Computed values

crystal	symmetry	method	calculated min. direct gap [eV]
LaYSc₂O₆	P3̄m1, #164	DFT (PBEsol)	3.220